Simulation summary

OH-terminated amorphous SiO2 (4.1 OH nm⁻²), reaction O-H* + MoOF4 → O-MoOF3* + HF at a full inhibitor layer of acetic acid (bound by AcOH + OH* → C2H3O2* + H2O; 3.4 per nm²), less one molecule per cell,, 1.45 nm² cell, gas at 10 Pa by transition-state theory on optB88-vdW//r²SCAN+rVV10 (remark: not checked against measurements; one patch of a glass that a learned potential made; the slab has a lower form; with estimated vibrations) → log10 of the rate constant of the reaction from the adsorbed state in s⁻¹ (400 °C) 5.5